- Sc2MnRh5B2 in P4/mbm, (210) surface, ending in Sc over Sc2MnRh3: DFT-r2SCAN work function 3.98 eV
- (Mo0.25Ta0.75)2B in I4/mcm, tetragonal, randomly mixed alloy: DFT-r2SCAN (remark: The cell didn't keep the structure that is given, since the atoms of one kind of site moved 0.24 Å together, so its values are those of a distorted form) mixing energy -24.6 meV/atom, interaction parameter -0.197 eV per shared site, density 13.85 g/cm³, volume above Vegard's law -0.1 %
- 2H-molybdenum disulfide, (Vac(Mo) + Ta(Mo)) complex: DFT-r2SCAN binding energy (positive if they attract) (Ta_Mo(-1) + v_Mo(0) → Ta_Mo–v_Mo(-1)) 0.31 eV, binding energy (positive if they attract) (Ta_Mo(-1) + v_Mo(-1) → Ta_Mo–v_Mo(-2)) -0.06 eV
- tricadmium silicate in P4/nmm, tetragonal, Vac(Si) defect, Δμ at the growth limit of lowest defect ΔH_f: r²SCAN with HSE06 band edges (remark: further charges may be stable) formation energy with Fermi level at valence band top (charge +4) 1.57 eV, formation energy with Fermi level at valence band top (charge +3) 1.72 eV, formation energy with Fermi level at valence band top (charge +2) 2.33 eV, formation energy with Fermi level at valence band top (charge +1) 3.84 eV, formation energy with Fermi level at valence band top (charge 0) 5.53 eV, formation energy with Fermi level at valence band top (charge -1) 7.92 eV
- B3 aluminum arsenide, Ge(As) defect, Δμ at the growth limit of lowest defect ΔH_f: r²SCAN with HSE06 band edges formation energy with Fermi level at valence band top (charge +2) 1.24 eV, formation energy with Fermi level at valence band top (charge +1) 0.94 eV, formation energy with Fermi level at valence band top (charge 0) 1.02 eV, formation energy with Fermi level at valence band top (charge -1) 1.66 eV
- Ca5Al2P6 in Pbam, orthorhombic, Si(P) defect, Wyckoff position 4h (0.01, 0.41, 0.5), at the chemical potential limit most favourable to the defect: r²SCAN with HSE06 band edges formation energy with Fermi level at valence band top (charge +1) 1.62 eV, formation energy with Fermi level at valence band top (charge 0) 1.82 eV, formation energy with Fermi level at valence band top (charge -1) 2.50 eV
- BaLa2ZnS5 in I4/mcm, tetragonal: DFT-r2SCAN computed band gap 1.86 eV
- Sr2ZrO4 in Pbam, orthorhombic, Zr(i) defect: r²SCAN with HSE06 band edges (remark: further charges may be stable) transition level above valence band (+1/0) 4.26 eV, transition level below conduction band (+1/0) 0.85 eV
- Sr14Al8Ge3 in R-3, rhombohedral, (10-11)-oriented surface, terminated by half a plane of Sr, with Al beneath, from the bulk band edges: DFT-r2SCAN ionization energy 2.97 eV
- Sn5Te6 in R-3m, rhombohedral, (0001)-oriented surface, Te-terminated, with Sn beneath: r²SCAN+rVV10 work function 5.07 eV
- Zn2Ni3O8 in C2/m, (110) surface, ending in O over O and Zn: r²SCAN+U filled surface states above valence top 0.27 eV, empty surface states below conduction bottom 0.26 eV, tensile surface stress averaged over directions 1.6 N/m
- Ca9CdO10 in C2/m, Ca vacancy, site 2a at 0 0 0, in the growth that favours it most: r²SCAN with HSE06 band edges formation energy with Fermi level in mid gap 0.65 eV
- Al3.733Y0.267C3 in R-3m, rhombohedral, randomly mixed alloy: DFT-HSE06 (remark: The semilocal gap was 0.06 eV narrower at other k-points than at the end members' valleys, so the gap is too wide by about that) computed band gap with spin-orbit coupling 1.83 eV
- Ba3CaRu2O9 in P-3m1, trigonal, (01-12)-oriented surface, terminated by half a plane of O, with BaRu beneath: DFT-r2SCAN outer atoms move out from slab middle (O) 0.45 Å
- Pr5GeSi2 in I4/mcm, (101) surface, ending in half a plane of Pr over Pr and Si: DFT-r2SCAN surface energy 1.01 J/m²
- HZO in Pc, monoclinic, (La(Hf) + Al(Zr)) complex, ordered mixed crystal: DFT-HSE06 binding energy (positive if they attract) (Fermi level at mid-gap) 0.12 eV, binding energy (positive if they attract) (Fermi level at the conduction band's bottom) 0.12 eV
- Sr2FeSbO6 in I4/m, tetragonal, (001)-oriented surface, Sr2O2-terminated, with FeSbO4 beneath and, on the other side, FeSbO4-terminated, with Sr2O2 beneath: r²SCAN+U mean surface energy 1.30 J/m², filled surface states above valence top 0.26 eV, empty surface states below conduction bottom 1.17 eV, mean tensile surface stress averaged over directions 1.8 N/m
- L12 TaRh3, Vac(Rh)⁰ defect, in the rhodium-rich limit: DFT-r2SCAN formation energy 2.98 eV
- Pb2(BO3)Br in P321, trigonal, N(O) defect: r²SCAN with HSE06 band edges transition level above valence band (+1/0) 0.48 eV, transition level below conduction band (+1/0) 3.81 eV, transition level above valence band (0/-1) 1.55 eV, transition level below conduction band (0/-1) 2.74 eV
- CuAu-ordered Ga2AsP, P(Ga) defect: r²SCAN with HSE06 band edges unpaired electrons (charge +2) 0.00, unpaired electrons (charge +1) 1, unpaired electrons (charge 0) 0.00, unpaired electrons (charge -1) 1
- inverse Heusler Fe2CoSi, (111)-oriented surface, Fe-terminated, with Co beneath: DFT-r2SCAN work function 4.15 eV
- rutile-type manganese(II) fluoride: r²SCAN+U energy above hull 0.0 meV/atom, density 3.89 g/cm³; vs lab value: density = 3.98 g/cm³ (given as specific gravity)
- Y5PTe5 in C2/m, (010) surface, ending in Y5PTe5 over Y5PTe5: r²SCAN+rVV10 outer atoms move out from slab middle (P) -0.20 Å, outer atoms move out from slab middle (Y) -0.21 Å
- scandium(III) sulfide in C2/m, monoclinic, Mg(Sc) defect, Wyckoff position 2d (0, 0.5, 0.5), growth conditions most favorable for the defect: r²SCAN with HSE06 band edges formation energy with Fermi level in mid gap 0.46 eV
- C6H6O4 in P21/m, monoclinic, (10-1)-oriented surface, terminated by O (out of CO2), with O, H, CO (out of CO2) and C2H beneath, from the bulk band edges: DFT-HSE06 ionization energy 8.48 eV
- Ba2MgBiSb in Cmc21, orthorhombic: r²SCAN+rVV10 with HSE06 band edges p type limit above valence band 0.08 eV, n type limit below conduction band -0.33 eV
- InAlO3 in P63/mmc, hexagonal, Vac(Al) defect, Δμ at the growth limit of lowest defect ΔH_f: r²SCAN with HSE06 band edges (remark: further charges may be stable) formation energy with Fermi level at valence band top (charge -3) 11.63 eV
- Ti2Ge3Si in C2221, (130) surface, ending in Ti2Ge3Si over Ti2Ge3Si: DFT-r2SCAN outer atoms move out from slab middle (Ti) -0.13 Å, outer atoms move out from slab middle (Si) -0.14 Å
- antipolar orthorhombic hafnium oxide, N(O) defect, 8c position, (x, y, z) = (0.13, 0.71, 0.37): r²SCAN with HSE06 band edges unpaired electrons (charge +3) 0.00, unpaired electrons (charge +2) 1, unpaired electrons (charge +1) 0.00, unpaired electrons (charge 0) 1, unpaired electrons (charge -1) 0.00
- SrGaGe in P63/mmc, hexagonal, (10-10)-oriented surface, terminated by 0.5 Sr (out of 2 Sr), with Ga (out of GaGe), Ge (out of GaGe), 1.5 Sr (out of 2 Sr) and GaGe beneath: DFT-r2SCAN surface energy 0.91 J/m²
- barium metatantalate in P-31m, trigonal, Ta(i) defect, Δμ at the growth limit of lowest defect ΔH_f: r²SCAN with HSE06 band edges formation energy with Fermi level at valence band top (charge +5) -14.85 eV, formation energy with Fermi level at valence band top (charge +4) -11.56 eV, formation energy with Fermi level at valence band top (charge +3) -8.11 eV, formation energy with Fermi level at valence band top (charge +2) -4.21 eV, formation energy with Fermi level at valence band top (charge +1) 0.09 eV, formation energy with Fermi level at valence band top (charge 0) 5.07 eV
- quartz-type boron arsenate, (10-12)-oriented surface, O-terminated, with O and BAsO4 beneath, from the bulk band edges: DFT-r2SCAN electron affinity 5.13 eV